According to DFT (PBE), a sheet of α-MoO3 in Pnma (2 layers) has a conduction band minimum below the vacuum level of 6.74 eV. In experiments on MoO3 (Pnma), the electron affinity is 6.4 eV.
At the DFT (PBEsol) level, a film, in (11-20) orientation, of ZnCdS₂ (about 8 Å thick (on the ordered crystal's own axes)) shows a conduction band minimum below the vacuum level of 3.97 eV.
At the DFT (PBEsol) level, the (0001) surface of 4H-Ge in P63/mmc (6.7 Å film, hydrogen-capped) shows a conduction band minimum below the vacuum level of 3.89 eV.
According to HSE06@PBE, a 2D form of rhombohedral CdPbTe₂ in R3m (2 layers) (remark: doubtful) has a conduction band minimum below the vacuum level of 4.50 eV.
At the RPBE level, a (110)-oriented tetragonal GeSiO₄ surface in I4₁md (4.3 Å film) shows a conduction band minimum below the vacuum level of 5.69 eV.
According to DFT (PBEsol), a (11-20)-oriented rhombohedral SbTiO₃ surface in R3m (5.6 Å film) has a conduction band minimum below the vacuum level of 3.59 eV.
At the DFT (PBEsol) level, the (001) surface of NaBH4 in P42/nmc (5.8 Å film) shows a conduction band minimum below the vacuum level of 0.96 eV.
According to DFT (PBE), a (100)-oriented orthorhombic Si₂CGe surface in Pmn2₁ (6.8 Å film) has a conduction band minimum below the vacuum level of 4.61 eV.
At the DFT (PBEsol) level, the (0001) surface of CO2 in P3221 (6.1 Å film) shows a conduction band minimum below the vacuum level of 4.20 eV.
At the DFT (PBE) level, a (11-20)-oriented trigonal HgMgO₂ surface in P3m1 (6.7 Å film) shows a conduction band minimum below the vacuum level of 4.10 eV.
At the PBE+D3(BJ) level, a 2D form of tetragonal LaOBiS₂ (1 layer) shows a conduction band minimum below the vacuum level of 4.26 eV.
At the DFT (PBEsol) level, a (11-20)-oriented trigonal Be₂CaAs₂ surface in P-3m1 (3.9 Å film) shows a conduction band minimum below the vacuum level of 2.64 eV.